Q: What does transition-state theory on r2SCAN+rVV10 give for one He atom in low-density non-crystalline SiO₂ (at one cell's limiting aperture, a ring window of 9 Si and 9 O atoms, centered 2.69 Å from the closest atom of the undeformed glass, nearest contact He–O 2.71 Å) (remark: not checked against measurements; the glass is a bond-switching model; may be far too high, as there is hardly a barrier; uncertain by an order of magnitude or more; a real film may be far more permeable)?
A: The log_10 of the 25 °C dilute-gas permeability through that cell, expressed in mol s⁻¹ m⁻¹ Pa⁻¹ is -12.7, the log_10 of the 200 °C dilute-gas permeability through that cell, expressed in mol s⁻¹ m⁻¹ Pa⁻¹ is -12.5, the log_10 of the 400 °C dilute-gas permeability through that cell, expressed in mol s⁻¹ m⁻¹ Pa⁻¹ is -12.4 and the log_10 of the 900 °C dilute-gas permeability through that cell, expressed in mol s⁻¹ m⁻¹ Pa⁻¹ is -12.3.